r2SCAN on r2SCAN+rVV10 geometries gives a C atom (in C7H9; bonded to 2 H and 2 C) of the adsorbed product of the step Ru(EtCp)2 → Ru(EtCp)* + EtCp* on bare Ru(0001) (coverage 0.99 per nm²) (remark: the product may have lower forms) an atoms-in-molecules (AIM) charge on C in the ground state of 0.04 e, a net Bader charge of the core-ionized carbon atom, core-hole charge included of -1.07 e and a core-hole-induced increase in the adsorbate's Bader electron count (overestimates CT) of 0.68.
r2SCAN with a full core hole gives an O atom (neighbours Zn at 2.05 Å (which has 4 O), In at 2.14 Å (5 O), In at 2.23 Å (6 O), In at 2.25 Å (5 O)) in amorphous indium zinc oxide with an atomic In:Zn ratio of 2:1 (defect-free quenched configuration #2, spectral broadening 1 eV, measured ZnO peak used as the energy calibration standard) (remark: not checked against measurements; a learned potential made the glass) an absolute height of the 1st of 2 peaks in the oxygen K-edge absorption spectrum of 1.07 Mb and an absolute height of the 2nd of 2 peaks in the oxygen K-edge absorption spectrum of 0.41 Mb.
HSE06 on r2SCAN geometries predicts that an O atom (bonded to 3 In and 1 Zn; to 4 In and 1 Zn without the defect; 3.62 Å from the defect) at an O vacancy holding one H (charge -1; as H on metal; the missing O was bonded to 4 In; nearest metals In at 1.9 Å, In at 2.0 Å, In at 2.3 Å, In at 2.9 Å and Zn at 3.7 Å) in amorphous indium zinc oxide with an atomic In:Zn ratio of 5:1 (remark: such values missed their lab check; a learned potential made the glass; it may ionize in a larger cell; metals trap two of the electrons, and in HSE06 such forms are almost never as stable as charge +1) has a C_Q(¹⁷O) of -1.48 MHz.
r2SCAN+rVV10 gives a C atom (in C6H18N3Zr; bonded to 3 H and C; one of 2 alike) of the adsorbed product of the step N-Zr(NEtMe)3* + NH3 → N-Zr(NH2)(NEtMe)2* + HNEtMe (earlier: Zr(NEtMe)4 binds at N-H and loses NEtMe as HNEtMe) on β-Si3N4 (0001) facet functionalized with NH2 at 6.0/nm² and NH at 6.0/nm² (adsorbate coverage of 0.67 per nm²) (remark: the product may have lower forms) a bond distance R(C–H) of 1.09 Å, a C-C bond distance of 1.53 Å and a Δz above the uppermost heavy atom of the adsorbate-free surface of 2.8 Å.
r2SCAN predicts that cubic rhodium silicide in P213, #198 (B20 structure, tension along [110], transverse stresses relaxed) has an elastic strain energy per atom under a tensile strain of 1% of 1.0 meV per atom, an elastic strain energy per atom under a tensile strain of 2.5% of 6.1 meV per atom, an elastic strain energy per atom under a tensile strain of 5% of 22.7 meV per atom, an elastic strain energy per atom under a tensile strain of 7.5% of 47.5 meV per atom, an elastic strain energy per atom under a tensile strain of 10% of 78.2 meV per atom and an elastic strain energy per atom under a tensile strain of 10.8% of 88.3 meV per atom.
PBEsol gives the band of the Ge-O stretch of OH bonded to Ge (2 modes per cell) at the reacting site after the step O-H* + HfCl4 → O-HfCl3* + HCl on Ge(100)-(2×1) surface made up of H–Ge–Ge–OH dimers with all OH groups on one side of the row (1.3 nm² surface cell) (remark: not checked against measurements; the product may have lower forms) an integrated IR absorption intensity per cell, polarised along the surface normal of 24 km/mol.
r2SCAN predicts that a tungsten interstitial in alpha-alumina (total magnetic moment 1 μB for q = +5 and 0 μB for q = +4) (remark: one charge is never the lowest (negative U); the same atoms are lower as another defect; it has rearranged away from the named sites; a lower electronic state was found; an unsure charge correction; such values missed their lab check) has an energy released on relaxing charge state +5 from the equilibrium geometry of charge state +4 to its own of 1.79 eV and an energy released on relaxing charge state +4 from the equilibrium geometry of charge state +5 to its own of 1.74 eV.
r2SCAN+rVV10 predicts that Na-Sc co-doped wurtzite ZnO with 8.33% Na and 8.33% Sc on the cation sites (unstressed, disorder represented by a single Zn40Na4Sc4O48 quasirandom cell) (remark: not checked against measurements) has an ε⊥(0) relative to c at fixed strain of 8.58 and a low-frequency dielectric constant for E ∥ c, clamped cell of 10.21.
harmonic transition-state theory on RPBE//rev-vdW-DF2 predicts that the reaction Al(N(CH3)2)3* → Al(N(CH3)2)2* + N(CH3)2* on Al-terminated RuAl(100) precovered with 1.9 (EtCp) per nm² (supercell area of 1.61 nm²) (remark: the layer has a lower arrangement that the search missed; the layer rearranges into a higher form than its reference, and a lower one may exist; the search may have missed a lower arrangement of the layer; may be too fast, as any rise to the separated fragments isn't counted) has a decadic logarithm of the reactive sticking coefficient at 300 °C in the absence of blocking by the layer of -22.4.
r2SCAN on HSE06 geometries predicts that the complex formed by fluorine replacing oxygen and zinc replacing tin in rutile tin dioxide (charge 0, spin 1/2, about Cs symmetry, nucleus: F with 2 Sn at 2.11 to 2.12 Å, part of the defect, 3.33 Å from the atom with the most spin) has a local spin population from Voronoi analysis of -0.001 electrons.
RPBE ΔSCF on r2SCAN+rVV10 geometries predicts that a C atom (in CHO2; bonded to H and 2 O, and to 2 Ti of the surface) of reacted HCOOH (split into CHO2 (on Ti) and H (on Ti)) on bare Ti(0001) slab (adsorbate coverage of 0.84 per nm²) (remark: its lab check passed, but had no case like this; other products may be lower) has a C 1s BE (vs. EF, one-point calibration to experiment) of 286.83 eV.
r2SCAN+rVV10 gives the band of the antisymmetric Hf-Cl stretch of Cl bonded to Hf (one mode per cell) at the reacting site after the step Zr-O-H* + HfCl4 → Zr-O-HfCl3* + HCl (earlier: ZrCl4 binds at O-H and loses Cl as HCl, then H2O replaces the grafted group's Cl with OH, releasing HCl (three times)) on α-cristobalite SiO2(101) surface with 4.9 single silanol groups per nm² (1.6 nm² surface cell) (remark: not checked against measurements; the product may have lower forms; less sure, as it couples to atoms that were held) an integrated IR absorption intensity per cell, polarised along the surface normal of 0.3 km/mol.
PBEsol gives KNbO3 perovskite ((111) film at 0% biaxial strain, space group Cm, pseudocubic axes a ≤ b ≤ c) (remark: not checked against measurements; functionals give different space groups; the cell is polar, so this may be a frozen ferroelectric's response) an ionic polarisation using formal charges of 24.9 μC/cm².
HSE06-D3(BJ) on r2SCAN+rVV10 geometries gives one O2 molecule on free-standing graphene containing a divacancy with 4 O atoms substituted at its rim (saddle-point configuration for penetration) a net magnetic moment of 2 μ_B.
r2SCAN on HSE06 geometries predicts that a vanadium interstitial in zinc-blende SiGe in F-43m, #216 (an ordered alloy, charge +1, spin 2, about Td symmetry, nucleus: Si with 4 Ge at 2.40 Å, 4.62 Å from the atom with the most spin, mean of 12 alike) (remark: the ground state is unsure; a mean over unlike nuclei or directions; the isotropic part lacks core polarization) has an isotropic part of the ²⁹Si hyperfine tensor of -3.19 MHz and an anisotropic HF interaction constant b for ²⁹Si (defined by A∥ = a + 2b) of -0.08 MHz.
rev-vdW-DF2 gives Co(CO)3(NO)* → Co(CO)2(NO)* + CO* on Co/Si-terminated CoSi2(110) (remark: this method missed its lab check; a bond is so stretched that an adsorbate may be little more than its pieces; a ligand is bound by another atom than usual; the barrier may be far too high, as the path may not begin at the reactant's lowest pose; it probably has a faster way to split; the saddle is mainly another motion than the bond's breaking) an ETS − EIS, with the adsorbed reactant as initial state of 0.56 eV.